DFT results

KFeO2 (potassium ferrite) in P212121 / r2SCAN+U / magnetic moment: 0.0 μB/atom
FSbSr2 in P21/c / r2SCAN / magnetic moment: 0.0 μB/atom
manganese chromium vanadium telluride (MnCr2VTe6) in R-3 / r2SCAN / magnetic moment: 1.2 μB/atom
lithium barium chloride (LiBaCl3) in Pnma / r2SCAN0 / magnetic moment: 0.0 μB/atom
W2C in Pbcn / r2SCAN / magnetic moment: 0.0 μB/atom
Zr2SnO5 in P21/m / r2SCAN+rVV10 / magnetic moment: 0.0 μB/atom
manganese rhenium fluoride (MnReF6) in P2/c / r2SCAN+U / magnetic moment: 0.0 μB/atom
AuNbSbTe4 in P3 / r2SCAN+rVV10 / magnetic moment: 0.0 μB/atom
lanthanum gold ruthenium oxide (LaAuRuO4) in P2/c / r2SCAN / magnetic moment: 0.0 μB/atom
AlBe2N4P in I-42m / r2SCANh / magnetic moment: 0.0 μB/atom
La4YTi4N10 in I4/mmm / r2SCAN / magnetic moment: 0.0 μB/atom
aluminum hafnium vanadium oxide (AlHfVO6) in P212121 / r2SCAN / magnetic moment: 0.0 μB/atom
La-Cu-In compound La2CuIn3 in P6/mmm / r2SCAN / magnetic moment: 0.0 μB/atom
Ta-Fe-Co-Ga compound TaFe3Co8Ga4 in P4/mmm / r2SCAN (remark: the magnetic order is undecided) / magnetic moment: 1.1 μB/atom
RbLiCl2 in P3121 / PBE0 / magnetic moment: 0.0 μB/atom
GeO6Ru2 in Immm / r2SCAN / magnetic moment: 0.0 μB/atom